DFT results

initially clean Ge(100)-p(2×2) with buckled dimers after adsorption of 0.8 HCl molecules per nm², surface area of 1.28 nm² per cell by RPBE//r2SCAN+rVV10 (remark: r2SCAN+rVV10 missed its lab check on level shifts) -> modification-induced vacuum level shift, measured against the potential deep inside the slab 0.27 eV
GaN(10-10) terminated by one NH2 per top Ga and one H per top N, loaded with 6.1 HCl/nm², surface area of 0.99 nm² per cell by HSE06//r2SCAN+rVV10 -> modification-induced vacuum level shift, measured against the potential deep inside the slab 1.20 eV